Computed values

r²SCAN predicts that Y2Zn16In (R3m, #160) has an absorptive part of the interband relative permittivity at 3 eV of 22 and an absorptive part of the interband relative permittivity at 5 eV of 4.9. r²SCAN gives Nb6RuPd (Pm-3, #200) an absorptive part of the interband relative permittivity at 0.5 eV of 107, an absorptive part of the interband relative permittivity at 0.75 eV of 79, an absorptive part of the interband relative permittivity at 1 eV of 67, an absorptive part of the interband relative permittivity at 1.25 eV of 65, an absorptive part of the interband relative permittivity at 1.5 eV of 51 and an absorptive part of the interband relative permittivity at 2 eV of 35. r²SCAN+rVV10 predicts that Th3Bi2N2 (C2/m) has an absorptive part of the interband relative permittivity at 3 eV of 18 and an absorptive part of the interband relative permittivity at 5 eV of 10. r²SCAN predicts that FeNiRhZn (F-43m) has an absorptive part of the interband relative permittivity at 0.5 eV of 36, an absorptive part of the interband relative permittivity at 0.75 eV of 13, an absorptive part of the interband relative permittivity at 1 eV of 12, an absorptive part of the interband relative permittivity at 1.25 eV of 22, an absorptive part of the interband relative permittivity at 1.5 eV of 26 and an absorptive part of the interband relative permittivity at 2 eV of 24. r²SCAN gives ScHf2AuN (P4/mmm, #123) an absorptive part of the interband relative permittivity at 3 eV of 15 and an absorptive part of the interband relative permittivity at 5 eV of 7.4. r²SCAN predicts that Mn2RhN (R3m, #160) has an absorptive part of the interband relative permittivity at 0.5 eV of 97, an absorptive part of the interband relative permittivity at 0.75 eV of 82, an absorptive part of the interband relative permittivity at 1 eV of 49, an absorptive part of the interband relative permittivity at 1.25 eV of 34, an absorptive part of the interband relative permittivity at 1.5 eV of 25 and an absorptive part of the interband relative permittivity at 2 eV of 18. r²SCAN gives ScGa2 (Imma, #74) an absorptive part of the interband relative permittivity at 3 eV of 18 and an absorptive part of the interband relative permittivity at 5 eV of 12. r²SCAN gives θ-copper dialuminide (I4/mcm, #140) an absorptive part of the interband relative permittivity at 3 eV of 14 and an absorptive part of the interband relative permittivity at 5 eV of 4.6. r²SCAN gives Ag2Au5Al (Pbam, #55) an absorptive part of the interband relative permittivity at 0.5 eV of 148, an absorptive part of the interband relative permittivity at 0.75 eV of 55, an absorptive part of the interband relative permittivity at 1 eV of 29, an absorptive part of the interband relative permittivity at 1.25 eV of 15, an absorptive part of the interband relative permittivity at 1.5 eV of 11 and an absorptive part of the interband relative permittivity at 2 eV of 9.0. r²SCAN gives In7Sn3 (C2/m, #12) an absorptive part of the interband relative permittivity at 0.5 eV of 188, an absorptive part of the interband relative permittivity at 0.75 eV of 133, an absorptive part of the interband relative permittivity at 1 eV of 78, an absorptive part of the interband relative permittivity at 1.25 eV of 50, an absorptive part of the interband relative permittivity at 1.5 eV of 38 and an absorptive part of the interband relative permittivity at 2 eV of 21. r²SCAN predicts that La3Rh4In2 (C2/m, #12) has an absorptive part of the interband relative permittivity at 0.5 eV of 55, an absorptive part of the interband relative permittivity at 0.75 eV of 38, an absorptive part of the interband relative permittivity at 1 eV of 31, an absorptive part of the interband relative permittivity at 1.25 eV of 26, an absorptive part of the interband relative permittivity at 1.5 eV of 22 and an absorptive part of the interband relative permittivity at 2 eV of 18. r²SCAN gives Ca3PtGa3Sn2 (P-62m, #189) an absorptive part of the interband relative permittivity at 0.5 eV of 18, an absorptive part of the interband relative permittivity at 0.75 eV of 17, an absorptive part of the interband relative permittivity at 1 eV of 21, an absorptive part of the interband relative permittivity at 1.25 eV of 34, an absorptive part of the interband relative permittivity at 1.5 eV of 40 and an absorptive part of the interband relative permittivity at 2 eV of 24. r²SCAN predicts that Ti4SiP (P4/mcc, #124) has an absorptive part of the interband relative permittivity at 3 eV of 13 and an absorptive part of the interband relative permittivity at 5 eV of 9.3. r²SCAN gives Pd3Au2Sn2 (C2/m, #12) an absorptive part of the interband relative permittivity at 3 eV of 10 and an absorptive part of the interband relative permittivity at 5 eV of 6.5. r²SCAN predicts that Sc2Ag3Zn4 (P-3m1, #164) has an absorptive part of the interband relative permittivity at 3 eV of 8.8 and an absorptive part of the interband relative permittivity at 5 eV of 7.1. r²SCAN gives TiW (P2_1/m, #11) an absorptive part of the interband relative permittivity at 0.5 eV of 96, an absorptive part of the interband relative permittivity at 0.75 eV of 63, an absorptive part of the interband relative permittivity at 1 eV of 36, an absorptive part of the interband relative permittivity at 1.25 eV of 27, an absorptive part of the interband relative permittivity at 1.5 eV of 22 and an absorptive part of the interband relative permittivity at 2 eV of 19.